Calculated properties

| Crystal | Space group | Method | Remark | Highest Γ-point phonon frequency [cm-1] |
|---|---|---|---|---|
| Mn5Rh | Amm2 | SevenNet-0 (machine-learned potential) | without LO-TO splitting | 321 |
| C₁₈H₈N₄O₂ | P2₁/c, #14 | rVV10 | without LO-TO splitting | 3132 |
| NbCo2Pt | Fm-3m | PET-OMat-S (machine-learned potential) | without LO-TO splitting | 170 |
| HfTi2NiSi4 | Pm | MACE-MPA-0 (machine-learned potential) | without LO-TO splitting | 401 |